At the ωB97X-D3(BJ) level, the homogeneous gas reaction in which Ru(CO)3 oxidatively adds SiHCl3 to afford RuH(SiCl3)(CO)3 shows a first reactant's Hirshfeld charge on ruthenium of 0.20 e, a length of the reacting Si–H bond in the second reactant of 1.47 Å, a Mayer's bond order for the reacting silicon-hydrogen bond in the second-listed reactant of 0.94 and a q_Hirshfeld(Si) in reactant 2 of 0.35 e.